Computed values

compound, symmetry, functional, calculated band gap Eg [eV]
Sr3Au4, #71, r²SCAN, 0.00